Mg3Y3Cu2Ga in P-62m, Cd substituting for Mg, 1 in 9; r²SCAN; a: 7.436 Å; length of lattice vector c: 4.089 Å; avg. dopant–NN distance (12 neighbors): 3.126 Å; ΔV_atom/V_atom: -0.398 %
Ru-Ir-Cu-Al compound RuIrCu2Al8 in P422, substitutional silver impurity at the copper site (Ag(Cu)) (next to 8 Al and 2 Ru), 1 in every 8 substituted; r²SCAN; a: 5.979 Å; length of lattice vector c: 5.133 Å; avg. dopant–NN distance (10 neighbors): 2.626 Å; ΔV_atom/V_atom: 1.240 %